DFT results

sodium niobium oxide NaNbO2 (space group P63/mmc)
functional: r²SCAN, of the electrons alone, at long wavelengths
birefringence: 1.345
index of refraction (n): 2.789

anti-Ruddlesden-Popper Sr4Sb2O (space group I4/mmm)
functional: r²SCANh, of the electrons alone, at long wavelengths
birefringence: 0.078
index of refraction (n): 2.609

Ti2La2O5S2 (space group I4/mmm)
functional: r²SCAN, of the electrons alone, at long wavelengths
birefringence: 0.020
index of refraction (n): 2.496

pyrochlore Pb2Ta2O7 (space group Fd-3m)
functional: HSE06, of the electrons alone, at long wavelengths
birefringence: 0.000
index of refraction (n): 2.375

CuSiAsS (space group R3m)
functional: r²SCANh, of the electrons alone, at long wavelengths
birefringence: 0.021
index of refraction (n): 3.023

silver mercury bromide AgHg4Br5 (space group Imm2)
functional: r²SCANh, of the electrons alone, at long wavelengths
birefringence: 0.700
index of refraction (n): 2.386

LiAgTiO3 (space group R3c)
functional: HSE06, of the electrons alone, at long wavelengths
birefringence: 0.159
index of refraction (n): 2.131

TlCs2Ge3F9 (space group P1)
functional: r²SCAN, of the electrons alone, at long wavelengths
birefringence: 0.059
index of refraction (n): 1.592

Lu4B6O15 (space group R3)
functional: r²SCAN, of the electrons alone, at long wavelengths
birefringence: 0.043
index of refraction (n): 1.631

AgIrS2 (space group R3m)
functional: HSE06, of the electrons alone, at long wavelengths
birefringence: 0.249
index of refraction (n): 3.140

cadmium zinc phosphide CdZnP4 (space group C2)
functional: HSEsol, of the electrons alone, at long wavelengths
birefringence: 0.098
index of refraction (n): 2.870

thulium yttrium actinium oxide TmY7Ac8O24 (space group P-1)
functional: r²SCAN, of the electrons alone, at long wavelengths
birefringence: 0.038
index of refraction (n): 2.033